Computed values

According to DFT (PBEsol), Cd6S3Se2Te (R3m) has a shear modulus (Hill average) of 15.41 GPa, a Young's modulus (Hill average) of 42.17 GPa, an elastic constant C11 of 75.67 GPa, an elastic constant C12 of 45.06 GPa, an elastic constant C13 of 38.15 GPa and an elastic constant C33 of 85.36 GPa.
According to SevenNet-l3i5 (machine-learned potential), V2ZnPd5 (I4/mmm) has a shear modulus (Hill average) of 54.97 GPa, a Young's modulus (Hill average) of 148.1 GPa, an elastic constant C11 of 249.8 GPa, an elastic constant C12 of 87.14 GPa, an elastic constant C13 of 142.3 GPa and an elastic constant C33 of 209.1 GPa.